cubic NiNaF3 (Pm-3m, No. 221) | PBE+U (remark: doubtful) | isotropic aggregate VP 6.176 km/s | transverse sound velocity vt of the polycrystalline aggregate 3.460 km/s | Debye temperature (elastic) 498.1 K